Calculated properties

| crystal | space group | system | functional | remark | result |
|---|---|---|---|---|---|
| monoclinic HfO2 | P21/c | Nb on Hf's site next to Sr on Hf's site, charge -2, spin 1/2, about C1 symmetry | DFT-HSE06 | - | total spin population on the Hf atoms 0.04 electrons; total spin population on the Nb atoms 0.76 electrons; total spin population on the O atoms 0.20 electrons; total spin population on the Sr atoms 0.00 electrons |
| hafnon (hafnium orthosilicate) | - | Ni on the Hf site (Ni(Hf)), charge -2, spin 1, approx. C2v | DD-PBE0 on HSE06 geometries | - | total spin population on the Hf atoms 0.00 electrons; total spin population on the Ni atoms 1.82 electrons; total spin population on the O atoms 0.17 electrons; total spin population on the Si atoms 0.01 electrons |
| HZO | Pc | N–Ta defect pair (N(O)–Ta(Hf)), polar orthorhombic, layer-by-layer Hf/Zr ordering on (001), defect charge +1, total spin 1/2, O site (nearest neighbors: 2 Hf + 1 Zr, avg. 2.11 Å), defect point group ≈ C1 | r2SCAN on HSE06 geometries | this charge is never the stable one | total spin population on the Hf atoms 0.00 electrons; total spin population on the N atoms 0.81 electrons; total spin population on the O atoms 0.22 electrons; total spin population on the Ta atoms -0.01 electrons; total spin population on the Zr atoms -0.01 electrons |
| quartz (silicon dioxide) | P3₂21 | Hf–Hf defect pair (Hf(Si)–Hf(Si)), defect charge -1, electron spin 1/2, point symmetry ~C1 | DFT-HSE06 | - | total spin population on the Hf atoms 0.64 electrons; total spin population on the O atoms 0.35 electrons; total spin population on the Si atoms 0.01 electrons |